Simulation summary

r2SCAN run on cubic SnIrMg [F-43m, No. 216] finished: mean atomic volume = 20.2 A^3/atom
r2SCAN run on monoclinic ZnIr2Ca2Ge3 [Cm, No. 8] finished: mean atomic volume = 18.9 A^3/atom
r2SCAN+rVV10 run on triclinic C18H24N4O8S2 [P-1, No. 2] finished: second-order elastic constant C24 = 4.3 GPa, second-order elastic constant C25 = -3.2 GPa, second-order elastic constant C26 = -0.9 GPa, second-order elastic constant C34 = 2.4 GPa, second-order elastic constant C35 = -6.3 GPa, second-order elastic constant C36 = -7.2 GPa
r2SCAN+rVV10 run on monoclinic MgSb2F8 [C2/m, No. 12] finished: electron density-of-states effective mass = 2.1 m_e, Nc at 300 K = 7.7e+19 cm⁻³, energy difference between the first and second conduction bands = 0.49 eV, valence-band hole effective mass = 2.0 m_e, mh* (DOS) = 5.1 m_e, Nv at 300 K = 2.9e+20 cm⁻³